{"formula": "a single Pt adatom on Ir(111) under 3% of biaxial compression", "xc": "r2SCAN+rVV10", "remark": "this method missed its lab check on metal adatoms", "E_ad, free-atom reference (negative for exothermic adsorption) [eV]": -5.072}
{"formula": "In-Ga-Zn oxide (amorphous, 1:2:1 metal atomic ratio)", "case": "Zn atom (bonded to 4 O; 2.58 Å from the defect) at an O vacancy with two H 2.2 and 4.7 Å away (charge +2; as one H on metal and a hydroxyl; the missing O was bonded to 2 In, 1 Ga and 1 Zn; the metals nearest to the vacant site are Zn at 2.0 Å, Ga at 2.1 Å, In at 2.5 Å, In at 2.9 Å and Ga at 3.2 Å)", "xc": "LAK on r2SCAN geometries", "remark": "such values missed their lab check; a learned potential made the glass", "⁶⁷Zn quadrupolar coupling constant C_Q [MHz]": -22.3}